Compound; Symmetry; Case; Functional; Result
SnPd4Sb3; No. 44; -; DFT-r2SCAN; magnetic moment per atom 0.0 Bohr magnetons per atom
Sc4NiBi2; I4/mcm; (411) surface, no spin; DFT-r2SCAN; workfunction 3.6 eV
Cu3La; No. 62; -; DFT-r2SCAN; E_form -0.1 eV per atom
SiSe; No. 36; -; r2SCAN+rVV10; "G 21 GPa; Young's modulus E 51 GPa"
Cu7Ca2; No. 166; -; DFT-r2SCAN; magnetic moment per atom 0.0 Bohr magnetons per atom
Al5Sb3Te3; Pmm2; -; r2SCANh; computed Eg 1.6 eV
BaSb2O6; No. 162; -; an optimally tuned hybrid with spin-orbit coupling; computed Eg 5.9 eV
LaTb4S6; Cmcm; -; DFT-r2SCAN; "density ρ 6.36 g/cc; formation energy with respect to competing phases 11 meV atom⁻¹; density of states at the Fermi level 0.30 per eV per atom"
In2Ba4Te2Se5; No. 44; -; DFT-HSE06; computed Eg 2.0 eV
Ge3Te4; No. 33; -; HSEsol; V/N 30 Å³/atom
In11Sr3; No. 71; -; DFT-r2SCAN; computed Eg 0.0 eV
In2SiO5; No. 58; (0 1 0) slab; DFT-r2SCAN; surface energy 1.1 J/m2
Cs2Sb4S7; C2/c; -; r2SCAN+rVV10; E_form -0.7 eV per atom
In2BaSb4; No. 62; temperature: 600, bands: hse06, carriers: holes, doping: 19; r2SCAN's bands fitted to HSE06's (with spin-orbit coupling); band gap used in the calculation (HSE06 with spin-orbit coupling) 0.49 eV
Nb2Ta2Ti; No. 12; -; DFT-r2SCAN; magnetic moment per atom 0.0 Bohr magnetons per atom
CuHfSiAs; No. 129; (1 1 3) slab; DFT-r2SCAN; surface energy 1.5 J/m2